Computed values

formula & system & theory & remark & enthalpy of reaction at 298 K [kJ/mol] \\
\hline
the gas-phase protolysis Si(CH3)4 + HI → SiI(CH3)3 + CH4 & - & PBE0-D3(BJ)//ωB97X-D3(BJ) & - & -101.4 \\
gas-phase oxidative addition Cu(hfac) + CH3CH2I → Cu(C2H5)(hfac)I & hfac: hexafluoroacetylacetonate & PBE0-D3(BJ)//ωB97X-D3(BJ) & the same calculation in ωB97M-V missed its lab check on transition metals' reaction enthalpies; a species has a lower, rearranged form & -60.4 \\